1. amorphous Ti35Al15N50 with one added Zn atom, inserted into the largest voids, then relaxed, average over sites: RPBE on r²SCAN geometries (remark: the same calculation in r2SCAN missed its lab check; a learned potential made the glass; single hops understate the barrier to diffusion) lowest single-hop migration barrier 1.20 eV, E_sol at the saddle point of the easiest hop, referenced to bulk Zn 2.66 eV
2. amorphous TiSi with one added La atom, inserted into the largest voids, then relaxed, average over sites: RPBE on r²SCAN geometries (remark: the same calculation in r2SCAN missed its lab check; a learned potential made the glass; some hops end in hardly any well; single hops understate the barrier to diffusion) lowest single-hop migration barrier 2.10 eV, E_sol at the saddle point of the easiest hop, referenced to bulk La 2.92 eV
3. amorphous Ru50Ti50 with one added Ge atom, inserted into the largest voids, then relaxed, average over sites: PBEsol on r²SCAN geometries (remark: the same calculation in r2SCAN missed its lab check; a learned potential made the glass; single hops understate the barrier to diffusion) lowest single-hop migration barrier 1.11 eV
4. amorphous Ru46W28N26 with one added Mg atom, inserted into the largest voids, then relaxed, average over sites: RPBE on r²SCAN geometries (remark: the same calculation in r2SCAN missed its lab check; a learned potential made the glass; the glass settled further at some sites; single hops understate the barrier to diffusion) lowest single-hop migration barrier 1.16 eV, E_sol at the saddle point of the easiest hop, referenced to bulk Mg 0.83 eV
5. amorphous Ir45Ta55 with one added Hf atom, inserted into the largest voids, then relaxed, average over sites: RPBE on r²SCAN geometries (remark: the same calculation in r2SCAN missed its lab check; a learned potential made the glass; single hops understate the barrier to diffusion) lowest single-hop migration barrier 1.39 eV
6. amorphous TaB2 with one added La atom, inserted into the largest voids, then relaxed, average over sites: PBEsol on r²SCAN geometries (remark: the same calculation in r2SCAN missed its lab check; a learned potential made the glass; other atoms move most in some hops; single hops understate the barrier to diffusion) lowest single-hop migration barrier 4.02 eV, E_sol at the saddle point of the easiest hop, referenced to bulk La 6.91 eV
7. an extra P atom in amorphous TaC, relaxed from the largest voids, mean over sites: r²SCAN (remark: this method missed its lab check; a learned potential made the glass; the glass settled further at some sites; single hops understate the barrier to diffusion) lowest single-hop migration barrier 1.50 eV, E_sol at the saddle point of the easiest hop, referenced to bulk P 1.55 eV
8. amorphous Ru50Zr50 with one added Au atom, inserted into the largest voids, then relaxed, average over sites: RPBE on r²SCAN geometries (remark: the same calculation in r2SCAN missed its lab check; a learned potential made the glass; single hops understate the barrier to diffusion) lowest single-hop migration barrier 0.92 eV
9. amorphous Ru80P20 with one added Zn atom, inserted into the largest voids, then relaxed, average over sites: PBEsol on r²SCAN geometries (remark: the same calculation in r2SCAN missed its lab check; a learned potential made the glass; some hops end in hardly any well; single hops understate the barrier to diffusion) lowest single-hop migration barrier 1.37 eV
10. amorphous MoN with one added Nb atom, inserted into the largest voids, then relaxed, average over sites: PBEsol on r²SCAN geometries (remark: the same calculation in r2SCAN missed its lab check; a learned potential made the glass; single hops understate the barrier to diffusion) lowest single-hop migration barrier 1.45 eV, E_sol at the saddle point of the easiest hop, referenced to bulk Nb 0.38 eV
11. amorphous Ru70Ta30 with one added Na atom, inserted into the largest voids, then relaxed, average over sites: r²SCAN (remark: this method missed its lab check; a learned potential made the glass; some hops end in hardly any well; a lower path may be missing; single hops understate the barrier to diffusion) lowest single-hop migration barrier 1.75 eV
12. amorphous Ta50N32O18 with one added Pd atom, inserted into the largest voids, then relaxed, average over sites: RPBE on r²SCAN geometries (remark: the same calculation in r2SCAN missed its lab check; a learned potential made the glass; the glass settled further at some sites; other atoms move most in some hops; single hops understate the barrier to diffusion) lowest single-hop migration barrier 1.20 eV, E_sol at the saddle point of the easiest hop, referenced to bulk Pd 2.32 eV
13. amorphous W39Si23N38 with one added Si atom, inserted into the largest voids, then relaxed, average over sites: r²SCAN (remark: this method missed its lab check; a learned potential made the glass; the glass settled further at some sites; single hops understate the barrier to diffusion) lowest single-hop migration barrier 1.61 eV, E_sol at the saddle point of the easiest hop, referenced to bulk Si 1.37 eV
14. an extra Ga atom in amorphous Cu50Ta50, relaxed from the largest voids, mean over sites: PBEsol on r²SCAN geometries (remark: the same calculation in r2SCAN missed its lab check; a learned potential made the glass; single hops understate the barrier to diffusion) lowest single-hop migration barrier 0.87 eV
15. amorphous WSi2 with one added Bi atom, inserted into the largest voids, then relaxed, average over sites: PBEsol on r²SCAN geometries (remark: the same calculation in r2SCAN missed its lab check; a learned potential made the glass; other atoms move most in some hops; a lower path may be missing; single hops understate the barrier to diffusion) lowest single-hop migration barrier 1.21 eV, E_sol at the saddle point of the easiest hop, referenced to bulk Bi 3.49 eV
16. amorphous Ti35Al15N50 with one added Nb atom, inserted into the largest voids, then relaxed, average over sites: RPBE on r²SCAN geometries (remark: the same calculation in r2SCAN missed its lab check; a learned potential made the glass; single hops understate the barrier to diffusion) lowest single-hop migration barrier 2.07 eV, E_sol at the saddle point of the easiest hop, referenced to bulk Nb 2.61 eV